Simulation summary

(10-2) monoclinic BaFe2(SeO3)4 surface (P2/c, #13), terminated by half a layer of Fe over Se by r2SCAN+U => specific surface energy 0.4 J/m2